Computed values

## triclinic hafnium zirconium oxide Hf$_7$ZrO$_{16}$ (P$\bar{1}$)
r2SCAN results
volume: 12 Å³ per atom

## orthorhombic scandium indium sulfide ScInS$_3$ (Cmc2$_1$)
HSE06+D3 results
volume: 22 Å³ per atom